LDA predicts that Ge+Ce co-substituted Hf0.5Zr0.5O2 with the tetragonal P42/nmc structure (cation-site fractions: 6.25% Ge, 6.25% Ce) (unstressed, disorder represented by a single Hf14Zr14Ge2Ce2O64 quasirandom cell) (remark: not checked against measurements) has a mean optical dielectric constant of 5.52.

r²SCAN ΔSCF on r²SCAN+rVV10 geometries predicts that an O atom (bonded to H and C, and to Y of the surface) of intact adsorbed HCOOH on clean (111) facet of bixbyite-structured Y2O3 (surface coverage 0.52 nm⁻²) (remark: not checked against measurements; at best metastable, as a reacted form is lower) has an O 1s core-level shift (CLS) from the O with H and C as bonded neighbors in an isolated HCOOH molecule of -3.34 eV, a ΔE_IS(O 1s) relative to O bonded to H and C in gaseous HCOOH of -1.39 eV and a final-state contribution to the O 1s core-level shift vs. gas-phase HCOOH O bonded to H and C of -1.95 eV.

r²SCAN with half a core hole gives an O atom (neighbours Ga at 1.88 Å (which has 4 O), Ga at 1.90 Å (5 O), Zn at 1.96 Å (4 O)) in a-InGaZnO (In:Ga:Zn = 2:1:3) (defect-free, melt-quenched sample 3, broadened by 1 eV, energy scale aligned to the experimental peak of ZnO) (remark: such values missed their lab check; a learned potential made the glass) a leading-edge position of the O K-edge XAS at σ_abs = 0.25 Mb of 532.16 eV, a centroid energy of the O K-edge absorption spectrum between 528 and 548 eV of 539.18 eV, an energy position of peak 1 of 2 in the O K-edge X-ray absorption near-edge structure of 534.7 eV and an O K-edge XAS peak position (peak 2 of 2) of 539.2 eV.

r2SCAN gives an O atom (bonded to 1 In, 2 Ga and 1 Zn; to 1 In, 1 Ga and 1 Zn without the defect; 3.36 Å from the defect) at an O vacancy with one H 3.1 Å away (charge -1; as H on metal; the missing O was bonded to 1 In, 2 Ga and 1 Zn; the metals nearest to the vacant site are Zn at 1.6 Å, In at 2.0 Å, Ga at 2.3 Å, In at 3.2 Å and Ga at 3.4 Å) in amorphous InGaZnO4 with a low mass density of 5.24 g cm⁻³ (remark: not checked against measurements; a learned potential made the glass; it may ionize in a larger cell; metals trap two of the electrons, and in HSE06 such forms are almost never as stable as charge +1; without the cell's charged background, about 0.2 eV higher per unit of positive charge; with the core hole its sign may differ) an initial-state oxygen 1s core-electron binding energy minus its mean value in the film without defects of -0.07 eV and an initial-state O 1s core-level binding energy shift relative to the same atom in the defect-free structure of 0.61 eV.